DFT results

an adlayer of OH on the Al-terminated (110) facet of ZrAl<sub>3</sub> in the D0₂₃ structure (supercell area of 1.47 nm²) was studied in rev-vdW-DF2 (remark: not checked against measurements; lies above a mixture of thinner and denser layers in rev-vdW-DF2), where its integral formation energy per adsorbate at 4.1 nm⁻², H<sub>2</sub>O(g)/H<sub>2</sub>(g) references equals -1.52 eV. Within RPBE on rescaled r²SCAN geometries, an I interstitial defect (I<sub>i</sub>) in W [Pm-3n] (most favorable site, I coordination: 9 W, host W off-lattice, I reference: I2(g)) (remark: not checked against measurements; the small cell strains the interstitial, raising its energy) is found to have an E<sub>sol</sub> (no ZPE) of 11.70 eV and a ΔE<sub>sol</sub> (with r2SCAN ZPE correction) of 11.73 eV. The etch step (*O)SiF3 + HF(g) + H2O(g) → *OH + H2O(g) + SiF4(g) (HF breaking the last Si-O back bond, with H2O as the proton's relay) on single-silanol-terminated (101) surface of α-cristobalite SiO<sub>2</sub> with a hydroxyl density of 4.9 nm⁻² (cell area 1.63 nm²) was studied in HSE06-D3(BJ)//r²SCAN+rVV10 (remark: r2SCAN+rVV10 missed its lab check on barriers; a barrierless path may exist; a higher saddle may lie on the way; the saddle covers only a later part of the step; the saddle covers only part of the step), where its E<sub>a</sub> (from the adsorbed state) equals 0.66 eV, its ΔE<sub>TS</sub> vs. isolated reactants equals -0.65 eV, its transition-state energy relative to the adsorbed products equals 0.36 eV and its maximum energy increase from any state to any later state along the reaction path, counting desorption equals 1.40 eV. Within HISS, interstitial O near the interface of SiO2 on 4H-SiC(11-20) (1.4 Å into the 4H-SiC from interface 1, bonded to 2 Si at charge +2, bonded to 3 Si at charge -2) (remark: one site in one model; includes a wider rearrangement of the stack; the defect moves or rebonds away from this site; the same calculation in HSE06 missed its lab check) is found to have an effective correlation energy U_eff at charge state -1 of -0.36 eV.